DFT results

Formula  Space group  Functional  Result
monoclinic Ag1 Fr1 Ge1 O3  #12  r2SCAN  energy separation between the two highest valence bands 0.66 eV
orthorhombic Ga3 Mg3 Pd2  #63  r2SCAN  Im ε_inter at ħω = 0.5 eV 107; Im ε_inter at ħω = 0.75 eV 63; Im ε_inter at ħω = 1 eV 42; Im ε_inter at ħω = 1.25 eV 31; Im ε_inter at ħω = 1.5 eV 21; Im ε_inter at ħω = 2 eV 12
Mg2IrIn  P63/mmc  r2SCAN  Im ε_inter at ħω = 0.5 eV 56; Im ε_inter at ħω = 0.75 eV 39; Im ε_inter at ħω = 1 eV 23; Im ε_inter at ħω = 1.25 eV 14; Im ε_inter at ħω = 1.5 eV 13; Im ε_inter at ħω = 2 eV 15
cubic Sr1 Zn13  #226  r2SCAN  lightness (L*) 87; color coordinate a* 1; CIELAB b* (+ yellow, − blue) -1; C*_ab 2